## hydroxylated monoclinic ZrO2 (-111) facet with 4.5 μ-OH groups per nm², Si atom (in C3H9Si; bonded to 3 C, and to O of the surface) of reacted SiMe3Cl (split into C3H9Si (on O) and Cl (on Zr)), adsorbate coverage of 0.75 per nm²
r²SCAN+rVV10 results
remark: other products may be lower
shortest bond length Si-C: 1.86 Å
longest bond length Si-C: 1.87 Å
bond length Si-O (to the surface): 1.70 Å
height above the adsorbate-free surface's top heavy atom: 1.8 Å